## Si (Fd-3m), O interstitial at the vacancy-type Frank partial, Burgers vector 1/3⟨111⟩, line along ⟨110⟩, fault plane (111), core structure: 5/7 ring, with every atom fourfold, one defect per 15.4 Å of line
DFT-r2SCAN results
nearest-neighbor distance of O at the dislocation core, charge state 0: 1.65 Å
Löwdin atomic charge of O at the dislocation core (defect charge state 0): -0.79 e
distance of the lowest-energy site from the dislocation core centre, charge state 0: 2.8 Å
excess Voronoi volume of its most stable site in the clean dislocation core, for charge state 0: 4.2 %